1. AsS [P6₃mc]: LDA (remark: doubtful: it includes the strain energy of another functional's geometry) E − E(C2/c) 431.1 meV per atom
2. AgSbS2 [I41/amd]: PBEsol E − E(C2/c) 31.35 meV per atom